We ran r²SCAN on CaAl2Si2O7(OH)2·H2O in Pna21 and found that its nearest-neighbour bond length d(H–O) is 0.96 Å, its nearest-neighbour bond length d(Si–O) is 1.61 Å, its nearest-neighbour bond length d(Al–O) is 1.87 Å and its nearest-neighbour bond length d(Ca–O) is 2.35 Å.
We ran r²SCAN on the yttrium titanium phosphide Y5TiP6 in #12 and found that its nearest-neighbour bond length d(Ti–P) is 2.64 Å and its nearest-neighbour bond length d(Y–P) is 2.78 Å.
We ran r2SCAN+rVV10 on Ag2SbCl8 in #12 and found that its nearest-neighbour bond length d(Sb–Cl) is 2.40 Å and its nearest-neighbour bond length d(Ag–Cl) is 2.42 Å.
When Ni2MoGa intermetallic in #123 is calculated with r²SCAN, the nearest-neighbour bond length d(Ni–Ga) is 2.48 Å and the nearest-neighbour bond length d(Ni–Mo) is 2.65 Å.
We ran r2SCAN+rVV10 on C7H7CuINO2 in #14 and found that its nearest-neighbour bond length d(H–O) is 1.02 Å, its nearest-neighbour bond length d(H–C) is 1.08 Å, its nearest-neighbour bond length d(C–O) is 1.23 Å, its nearest-neighbour bond length d(N–C) is 1.34 Å, its d_NN(C–C) is 1.38 Å and its nearest-neighbour bond length d(N–Cu) is 1.99 Å.
When Li2PbUCl8 in P-1 is calculated with r2SCAN+U, the nearest-neighbour bond length d(Li–Cl) is 2.34 Å, the nearest-neighbour bond length d(U–Cl) is 2.60 Å and the nearest-neighbour bond length d(Pb–Cl) is 2.83 Å.
When NpAcN2I in #11 is calculated with r2SCAN+rVV10, the nearest-neighbour bond length d(Np–N) is 2.12 Å, the nearest-neighbour bond length d(Ac–N) is 2.46 Å and the nearest-neighbour bond length d(Np–I) is 3.51 Å.
When MnTeS in P2/m is calculated with r2SCAN+rVV10, the nearest-neighbour bond length d(Mn–S) is 2.35 Å and the nearest-neighbour bond length d(Mn–Te) is 2.71 Å.
When YPdAg2 intermetallic in #139 is calculated with r²SCAN, the d_NN(Ag–Ag) is 2.87 Å and the nearest-neighbour bond length d(Y–Pd) is 2.87 Å.
We ran r²SCAN on KCON5 in #14 and found that its d_NN(N–N) is 1.28 Å, its nearest-neighbour bond length d(O–N) is 1.28 Å, its nearest-neighbour bond length d(C–N) is 1.34 Å and its nearest-neighbour bond length d(K–O) is 2.87 Å.
When Ce2Cs2TeS3 in #156 is calculated with r2SCAN+rVV10, the nearest-neighbour bond length d(Ce–S) is 2.89 Å, the nearest-neighbour bond length d(Ce–Te) is 3.17 Å and the nearest-neighbour bond length d(Cs–S) is 3.52 Å.
We ran r²SCAN on Zr4C2SbSe in #187 and found that its nearest-neighbour bond length d(Zr–C) is 2.34 Å, its nearest-neighbour bond length d(Zr–Se) is 2.79 Å and its nearest-neighbour bond length d(Zr–Sb) is 3.02 Å.